{"formula": "stillwellite-type PbBPO5", "case": "neutral lithium interstitial, 24-atom cell", "xc": "DFT-PBEsol", "cell spin magnetic moment [μB]": 1, "maximum site-projected spin moment [μB]": 0.113}